When platinum incorporated on the zirconium sublattice in zirconium carbide (Fm-3m, No. 225) (rich limits set by the pure elements or spontaneous vacancies, ignoring other compounds) is calculated with RPBE on r²SCAN geometries (remark: not checked against measurements), the dissolution energy of Pt from bulk Pt (Zr-rich) is 3.92 eV and the dissolution energy of Pt from bulk Pt (C-rich) is 3.04 eV.
When Mg on Ta's site in Ta4N5 (I4/m) is calculated with r²SCAN (remark: not checked against measurements), the heat of solution of magnesium (references: bulk Mg and bulk Ta) is -0.14 eV.
We ran r²SCAN on the iodine interstitial in titanium carbide (Fm-3m, No. 225) (most stable site, I takes a site of C and pushes that atom out, I next to 6 Ti and 13 C, host C displaced off the lattice sites, I taken from I2 gas) (remark: not checked against measurements; the small cell strains the interstitial, raising its energy) and found that its solution energy without ZPE correction is 9.75 eV and its heat of solution with zero-point correction is 9.79 eV.